{"compound": "N2H4 on Si0.5Ge0.5(100) with Si–OH and Ge–H on every dimer, arranged on alternate sides of the row", "system": "not dissociated, surface concentration 0.82E14 cm-2", "method": "r2SCAN+rVV10", "remark": "not checked against measurements; one random arrangement of the alloy", "adsorption energy (negative if bound) [eV]": -0.81}
{"compound": "Ni(CO)4* on Ni/Si-terminated NiSi(111) with Si* preadsorbed at 2.6 nm⁻²", "system": "surface cell area 1.16 nm²", "method": "r2SCAN+rVV10//rev-vdW-DF2", "remark": "the same calculation in rev-vdW-DF2 missed its lab check on clean surfaces", "adsorption energy (negative if bound) [eV]": -0.45}